Computed values

| crystal | case | theory | remark | ⁶⁷Zn NMR quadrupolar coupling parameter C_Q [MHz] |
|---|---|---|---|---|
| a-InGaZnO4 (cooling rate 3 K/ps) | Zn atom (bonded to 4 O; 2.27 Å from the defect) at interstitial H (charge -1; as H on metal; nearest metals In at 1.8 Å, Zn at 1.9 Å, Zn at 2.1 Å, Zn at 2.3 Å and In at 3.2 Å) | LAK on r2SCAN geometries | such values missed their lab check; a learned potential made the glass; usually not the lowest form at this charge; includes a lasting rearrangement of the glass; the sign means little, as η is near 1 | -21.9 |